Calculated properties

crystal	symmetry	system	method	DOS near E<sub>F</sub> (about ±0.4 eV) [states/eV per atom]
ordered CaNiSi<sub>0.75</sub>Ge<sub>0.25</sub>	R3	in the unit cell of Ca<sub>4</sub>Pt<sub>4</sub>Si<sub>3</sub>Ge	HSE12s	0.300